First-principles data

HSE03 gives the (110) surface of TiTaNbRu3 [P4mm] (4.3 Å film) a density of states within about 0.2 eV of the Fermi level of 0.660 states/eV per atom.
HISS gives YPo [Fm-3m] a density of states within about 0.2 eV of the Fermi level of 0.571 states/eV per atom and a mean Fermi velocity of 8.140 10⁵ m/s.
BEEF-vdW predicts that NbW2S4Te2 [Cm] has a density of states within about 0.2 eV of the Fermi level of 0.393 states/eV per atom.
r²SCAN+rVV10 gives the (101) Zr5Ru4Ni surface [P4/mmm] (t_film = 9.5 Å) (remark: doubtful) a density of states within about 0.2 eV of the Fermi level of 0.716 states/eV per atom.
LDA predicts that the (100) Hf2AlSi2 surface [Immm] (t_film = 9.6 Å) has a density of states within about 0.2 eV of the Fermi level of 0.522 states/eV per atom.
HSE06 gives a (110)-oriented film of PdNiCu4 (thickness: approx. 9 Å) a density of states within about 0.2 eV of the Fermi level of 0.307 states/eV per atom.
r2SCAN predicts that the (10-10) surface of Ti2TaZn6 [P6/mmm] (6.3 Å film) has a density of states within about 0.2 eV of the Fermi level of 1.058 states/eV per atom.
rVV10 predicts that an atomically thin sheet of Hf5Se6Te4 [Cm] (2L) has a density of states within about 0.2 eV of the Fermi level of 0.144 states/eV per atom.
HSE06 predicts that the (100) surface of Zr6B2CS3 [C2/m] (15.0 Å film) has a density of states within about 0.2 eV of the Fermi level of 0.226 states/eV per atom.
vdW-DF gives the (100) Nb2Co2In surface [P4/mbm] (t_film = 14.0 Å) a density of states within about 0.2 eV of the Fermi level of 0.854 states/eV per atom.
HSE06 gives GdAg2 [I4/mmm] a density of states within about 0.2 eV of the Fermi level of 0.339 states/eV per atom, a spin polarisation near the Fermi level of 7.96 % and a largest spin moment on one atom of 7.128 μB.
PBEsol gives a (110)-oriented film of LaNi3Zn2 (slab thickness of about 12 Å, surface indexed in the ordered cell) a density of states within about 0.2 eV of the Fermi level of 0.671 states/eV per atom.
r2SCAN gives Li3NdBi2 [P-3m1] a density of states within about 0.2 eV of the Fermi level of 0.855 states/eV per atom, a spin polarisation near the Fermi level of 75.95 % and a largest spin moment on one atom of 3.083 μB.
r²SCAN+SOC predicts that the (101) Mg2Y3Sc surface [P4/mmm] (t_film = 13.9 Å) has a density of states within about 0.2 eV of the Fermi level of 1.428 states/eV per atom.
WC gives a (100) film of TiIrAu (about 13 Å thick (on the ordered crystal's own axes)) a density of states within about 0.2 eV of the Fermi level of 0.823 states/eV per atom.
WC gives the (10-11) surface of NbCu2 [P6/mmm] (10.5 Å film) a density of states within about 0.2 eV of the Fermi level of 0.470 states/eV per atom.